DFT results

According to r2SCAN (VASP), O on Si's site at the intrinsic stacking fault on (111) in Si (Fd-3m) (charge 0) has a defect relaxation volume away from the fault, in the bulk-like region of -11.9 Å^3.
At the transition-state theory on optB88-vdW//r2SCAN+rVV10 level, the reaction [C5H7O2]* + Ru(tmm)(CO)3 → [C5H7O2]Ru(tmm)(CO)2* + CO (Ru(tmm)(CO)3 = tricarbonyl(trimethylenemethane)ruthenium) at a full inhibitor layer of acetylacetone (enol) (bound by Hacac → C5H7O2* + ½ H2; 2.4 per nm²) on bare Pt(111) slab (surface cell area 1.67 nm², p = 10 Pa) (remark: not checked against measurements; an unconfirmed saddle; with estimated vibrations) shows a k_B T² d ln k/dT for the reaction from the adsorbed state at 250 °C of 1.71 eV, a log10 of the surface reaction rate constant relative to the adsorbed state, k in s⁻¹, T = 250 °C of -4.7, a log10 of the reverse rate constant in s⁻¹ at 250 °C of 8.7 and a decadic logarithm of the reaction probability per incident molecule at 250 °C of -15.7.
According to LC-ωPBE-D3(BJ)/SMD//B3LYP-D4, the aqueous cleavage of the Hf-O bond of Hf(OH)3-OSi(OH)3 (a cluster model of a silicate of Hf) by HF (3 further explicit waters, etchant at 1 mol/L, a path on which the metal first binds the new group) (remark: this method missed its lab check; includes the metal's uptake of water; the metal may hold too few waters; forms with a further bridge, which can be much lower, were left out) has a ΔG of the product complex vs. separated reactants (25 °C) of -65.1 kJ mol⁻¹.
At the optB88-vdW//rev-vdW-DF2 level, *AlBr → *Al + *Br on the mixed Al/Sc-terminated Al₃Sc(111) surface (remark: this method puts whole depositions too far uphill) shows a surface reaction energy ΔE, each adsorbate in its own cell of -0.16 eV.
According to scalar-relativistic r2SCAN, an isolated neutral O–Bi atom pair (lowest-energy electronic solution found, classical scattering integral over the repulsive part of the pair potential, Bi impact on O at rest, energy as E_lab) (remark: not checked against measurements) has a nuclear stopping power per unit atomic number density at 1406 eV of 635 eV Å², a nuclear stopping power per unit atomic number density at 4219 eV of 1150 eV Å², a nuclear stopping power per unit atomic number density at 14062 eV of 1950 eV Å² and a nuclear stopping power per unit atomic number density at 42186 eV of 2800 eV Å².
According to HSE06 on r2SCAN geometries, a Zn atom (bonded to 4 O; 2.48 Å from the defect) at interstitial H (charge -1; as a hydroxyl; nearest metals Zn at 2.4 Å, Zn at 2.5 Å, Zn at 2.5 Å, Ga at 2.7 Å and In at 2.8 Å) in amorphous oxide with a metal composition of In:Ga:Zn = 5:1:6 (remark: such values missed their lab check; a learned potential made the glass; it may ionize in a larger cell; metals trap two of the electrons, and in HSE06 such forms are almost never as stable as charge +1; includes a lasting rearrangement of the glass) has a ⁶⁷Zn quadrupolar coupling constant C_Q of 24.7 MHz.
According to transition-state theory on rev-vdW-DF2//r2SCAN+rVV10, the reaction O-H* + HfI4 → O-HfI3* + HI on amorphous Al2O3 with 7.2 OH per nm² (1.11 nm² cell, gas at 10 Pa) (remark: this method missed its lab check on sticking probabilities; a higher saddle may lie on the way; a lower path may exist; includes a surface proton's move; one patch of a glass that a learned potential made; other bonds change too; the slab has a lower form) has a log10 of the net rate per site in s⁻¹ at 150 °C, ignoring competing reactions of 3.6, a log10 of the net rate per site in s⁻¹ at 250 °C, ignoring competing reactions of 3.9, a log10 of the net rate per site in s⁻¹ at 350 °C, ignoring competing reactions of 3.9 and a log10 of the net rate per site in s⁻¹ at 450 °C, ignoring competing reactions of 3.9.
According to rev-vdW-DF2//r2SCAN+rVV10, adsorbed CH₂F₂ on TMS-capped α-cristobalite SiO₂(101), 2.4 O-TMS/nm² and 2.4 OH/nm² (non-dissociative adsorption, θ = 0.61 nm⁻²) (remark: not checked against measurements; one of several forms of this termination) has an electronic adsorption energy ΔE_ads, exothermic negative of -0.39 eV.
According to r2SCAN meta-GGA, nitrogen at the oxygen position adjacent to carbon at the oxygen position in β-gallium sesquioxide (defect charge +1, O site with CN = 3, host d(O–Ga) = 1.84–1.94 Å) has a Ga QTAIM charge (single atom, 2.3 Å from the defect centre, lower-valued of 2 site types there) of 1.69 e, a net Bader charge of one gallium atom located 2.3 Å from the center of the defect, for the higher-valued of 2 kinds of site there of 1.83 e, a Ga QTAIM charge (single atom, 2.4 Å from the defect centre, lower-valued of 2 site types there) of 1.83 e, a net Bader charge of one gallium atom located 2.4 Å from the center of the defect, for the higher-valued of 2 kinds of site there of 1.94 e, a mean QTAIM charge q(O) of 4 atoms 2.8 Å from the centre of the defect of -1.30 e and a mean QTAIM charge q(Ga) of 2 atoms 3.1 Å from the centre of the defect of 1.91 e.
According to B2GP-PLYP-D3(BJ)//ωB97X-D3(BJ), gaseous Ga(SH)3 (name: tris(sulfanyl)gallium) (remark: not checked against measurements) has a first vertical ionization energy of 9.86 eV, an adiabatic IE of 9.37 eV, an EA_ad of 1.00 eV and a first VDE of the corresponding monoanion of 2.10 eV.
According to r2SCAN+rVV10, a polar o-phase (Pca21) Hf₀.₅Zr₀.₅O₂ (110) film with 8 layers of metal ions and vacuum on both sides (pristine surfaces, applied biaxial strain +3%, c-axis polarization, Hf and Zr occupying alternate cation planes) (remark: not checked against measurements) has an average bond length d_avg of surface O coordinated to 2 metal atoms of 2.00 Å, an average Bader charge of surface O_2c of -1.25 e, an average bond length d_avg of surface O coordinated to 3 metal atoms of 2.14 Å and an average Bader charge of surface O_3c of -1.32 e.
At the HSE06 on r2SCAN geometries level, an O atom (bonded to 2 In and 1 Ga; 2.55 Å from the defect) at interstitial H (charge -1; as H on metal; nearest metals In at 1.9 Å, Zn at 2.0 Å, In at 2.0 Å, Ga at 3.2 Å and In at 3.5 Å) in amorphous In-Ga-Zn oxide (In:Ga:Zn = 4:1:1) (remark: such values missed their lab check; a learned potential made the glass; usually not the lowest form at this charge) shows a C_Q (e²qQ/h) of ¹⁷O of 4.70 MHz.
At the PBEsol at r2SCAN's lattice level, titanium at the silicon position adjacent to magnesium at the silicon position in beta-trisilicon tetranitride (charge -2, C1 symmetry, local vibrational mode: the 3rd highest of 4, mostly of atoms other than the defect's Mg) (remark: may lie within the host's longitudinal optical band) shows a harmonic vibrational wavenumber of 1127 cm⁻¹.
According to ωB97M-V//ωB97X-D3(BJ), the gas-phase reaction HCl + cyclo[OSiH2OSiH2OSiH2OSiH2] → HOSiH2OSiH2OSiH2OSiH2Cl (second reactant: a molecular model of a siloxane ring of four Si; surface modeled: silica) (remark: not checked against measurements) has an enthalpy of reaction at 298 K of 8.0 kJ mol⁻¹, a Gibbs free energy of the products relative to the reactants at 100 °C and 1 bar of 53.2 kJ mol⁻¹, a Gibbs free energy of the products relative to the reactants at 200 °C and 1 bar of 65.3 kJ mol⁻¹, a Gibbs free energy of the products relative to the reactants at 300 °C and 1 bar of 77.3 kJ mol⁻¹ and a Gibbs free energy of the products relative to the reactants at 400 °C and 1 bar of 89.2 kJ mol⁻¹.
At the ωB97M-V//r2SCAN+rVV10 level, the reaction O-H* + HfBr4 → O-HfBr3* + HBr (first ligand exchange) on hydroxylated (1̄11) surface of monoclinic HfO₂, bearing 2.3 terminal and 2.3 bridging OH groups per square nanometre (surface supercell of 1.31 nm²) (remark: r2SCAN+rVV10 missed its lab check on barriers; a lower path may exist; other bonds change too) shows an E_a (relative to the adsorbed state) of 0.90 eV, a transition state energy with respect to the isolated reactants of -2.17 eV, a reverse barrier height with respect to an intermediate of 1.19 eV and an overall activation energy, largest rise from any state to a later one, with desorption included of 1.27 eV.
At the PBEsol (partly with r2SCAN force constants) + T-matrix and Boltzmann transport level, arsenic at the gallium position in IGZO (R3m, rhombohedral) (ordered host, defect charge +2, carrier scattering of phonons omitted, direction-averaged) (remark: the same calculation in r2SCAN missed its lab check on dopants that give free carriers; the defect's scattering is probably a little low; the real, disordered material conducts heat much less well) shows a critical defect concentration for a 10% drop in κ_L at 300 K of 1.1e+20 cm^-3.
According to r2SCAN+rVV10 with PBEsol's Born charges and ε∞, orthorhombic LaGaO3 (Pnma) has a static ε_r (at 0 K) of 26.
At the r2SCAN+rVV10 level, the reaction Hf(NMe2)4 → Hf(NMe2)3* + NMe2* (Hf(NMe2)4 = tetrakis(dimethylamido)hafnium) at a full inhibitor layer of methanesulfonic acid (bound by MeSO3H → CH3SO3* + ½ H2; 6.1 per nm²) on bare W(110) slab (supercell area of 1.48 nm²) (remark: not checked against measurements; an inhibitor lifts off the surface, over an unknown barrier; from a constrained structure, not a true saddle; includes a rearrangement of the surface; the inhibitors move aside, over an unknown barrier) shows a TS energy relative to separated reactants of 3.09 eV, an activation energy E_a referenced to the adsorbed state of 3.89 eV and a shift of the transition-state energy by the inhibitor, inhibited less uninhibited surface, each at its best site of 6.68 eV.
According to r2SCAN+rVV10, MoO2Br2 adsorbed on a full inhibitor layer of aniline (bound by aniline → C6H6N* + ½ H2; 4.5 per nm²) on clean TiN(100) (supercell area of 1.78 nm²) (remark: it binds more strongly between the inhibitors; its electronic state is in doubt) has a shortest oxygen–hydrogen distance, from the molecule to an inhibitor of 2.46 Å, a h(Mo) of the precursor above the uppermost heavy atom of the unperturbed layer of 3.1 Å and a net Bader charge on the adsorbed molecule of -0.29 e.
At the r2SCAN+SOC + Boltzmann transport level, B2 MgAu (remark: the same calculation in r2SCAN missed its lab check) shows an electron mean free path λ at 295 K, from the ρλ product and the phonon-limited resistivity of 12.8 nm and an electronic mean free path at 295 K, weighted by contribution to the current of 13.7 nm.
According to r2SCAN meta-GGA, silicon substituting for aluminum at the Σ9 (221)[11̄0] symmetric tilt grain boundary in CsCl-type NiAl (solute at the most compressed Al site of the GB, 1 atom per 0.74 nm²) (remark: not checked against measurements) has an energy change on moving the solute from a substitutional site in bulk NiAl to the segregation site of 0.08 eV.
At the ωB97M-V//PBE0-D3(BJ) level, gaseous ZrH2 (remark: a ground state's spin is unsure) shows a multiplicity of the most stable spin state of 3.
At the ωB97M-V//ωB97X-D3(BJ) level, the gas-phase dissociative ionization e⁻ + n-C3F7 → C3F6⁺ + F + 2 e⁻ (parent molecule: heptafluoropropyl radical) (remark: not checked against measurements) shows an E_th (thermochemical, 0 K) of 12.81 eV.
At the r2SCAN on HSE06 geometries level, the vacancy in α-germanium (at the measured lattice, charge -1, spin 1/2, about Cs symmetry, nucleus: Ge with 4 Ge at 2.45 to 2.49 Å, 2.49 Å from the atom with the most spin) (remark: probably depends on the cell's size; sensitive to the k-mesh) shows a local spin population from Voronoi analysis of 0.027 electrons.
At the DD-PBE0 level, an interstitial O2 molecule in amorphous In-Zn oxide (In:Zn = 2:1) (at a site beside a void where it rests at charge 0 as a triplet O2 molecule, with O bonded to no metal, and O bonded to Zn at 2.27 Å, Zn at 2.45 Å) (remark: a learned potential made the glass; not checked against measurements, and a related check on crystals missed; one site in one model) shows a defect correlation energy U_eff of 0.04 eV.
At the r2SCAN meta-GGA level, the Mg_Al + O_i defect complex in aluminium (Fm3̄m, cubic) (supercell of 108 sites, pair distance 3.34 Å, 2 shared host neighbours, O with 4 neighbouring Al) shows a V_rel(pair) − ΣV_rel(isolated defects) of 0.3 Å^3, a maximum host-atom displacement of 0.15 Å, a Mg Bader charge of 1.49 e, a minimum Mg-Al distance of 2.84 Å, a distance of the magnesium atom from its nominal lattice position of 0.03 Å and an O Bader charge of -1.86 e.
According to r2SCAN meta-GGA, B at the bcc Mo Σ19(116)[11̄0] STGB (interstitial, 1.63 solute atoms/nm²) has a minimum B-Mo distance of 2.28 Å, a Bader charge on the boron solute of -1.09 e and an expansion normal to the boundary relative to the clean boundary of 0.04 Å.
According to r2SCAN+rVV10//rev-vdW-DF2, the reaction AlF* → Al* + F* on Ir(111) (remark: the same calculation in rev-vdW-DF2 missed its lab check) has an activation barrier relative to the adsorbed reactant of 2.68 eV and a TS energy vs. gas-phase reactant of -1.34 eV.
According to rev-vdW-DF2, CHOH on Al-terminated θ-CuAl₂(001) (remark: this method missed its lab check) has a formation energy (gas-phase references: CH₄, H₂O, H₂) of 0.90 eV.
At the r2SCAN meta-GGA level, tellurium-doped InAs (F-43m) with a dopant concentration of 5.6×10²⁰ atoms/cm³ (3.12% of the arsenic replaced) (ordered neutral dopants, r2SCAN+rVV10 lattice parameters of the pristine host, spin-orbit coupling neglected) (remark: not checked against measurements) shows an ε_F − ε_c for rigid undoped-host bands at matched electron concentration of 1.313 eV and a rigid-band density of states at the Fermi level of the undoped host at the same electron concentration of 3.1e+21 per eV per cm³.
At the ωB97M-V/SMD//B3LYP-D4 level, the aqueous cleavage of the Si-O bond of SiF3-OSO2OH (a cluster model of SiO2 in sulfuric acid) by acid hydrolysis with H3O⁺ (associative attack at 1 molar etchant, with 3 more water molecules included explicitly) (remark: this method missed its lab check; probably too high, as the hydronium must stay beside the bond) shows a ΔG‡ of TS4 (Si–O bond scission) measured from the separated reactants at 25 °C of 10.2 kJ mol⁻¹ and a ΔG of the product complex vs. separated reactants (25 °C) of -2.7 kJ mol⁻¹.
According to HSE06 hybrid DFT, V_O in a-In-Ga-O (In:Ga = 2:1) (average over 4 sites, each O site surrounded by 1 In + 2 Ga) (remark: a learned potential made the glass; not checked against measurements) has a lowest one-hop vacancy diffusion barrier, q = +2 of 0.80 eV.